PBE run on ordered YTa0.5Nb0.5O4 (P-1) finished: average nearest-neighbor distance around Ta (CN = 6) = 2.015 Å
r2SCAN run on TiTaC2 (P2/m) finished: average nearest-neighbor distance around Ta (CN = 6) = 2.210 Å
PBEsol run on ordered LiTa0.5Nb0.5O3 (C2/m) finished: average nearest-neighbor distance around Ta (CN = 6) = 1.990 Å
PBEsol run on YScTaNbO8 (P2) finished: average nearest-neighbor distance around Ta (CN = 6) = 2.008 Å, average nearest-neighbor distance around Nb (CN = 6) = 2.004 Å
PBE run on ordered Ta0.5Nb0.5As0.75P0.25 (P1) finished: average nearest-neighbor distance around Ta (CN = 6) = 2.608 Å
PBEsol run on ordered Ta1.5Nb0.5O5 (Cm) finished: average nearest-neighbor distance around Ta (CN = 6) = 1.988 Å, average nearest-neighbor distance around Nb (CN = 6) = 1.994 Å
PBEsol run on LaScTa2O8 (Cm) finished: average nearest-neighbor distance around Ta (CN = 6) = 1.988 Å
r2SCAN run on YScTa2O8 (P2) finished: average nearest-neighbor distance around Ta (CN = 6) = 2.011 Å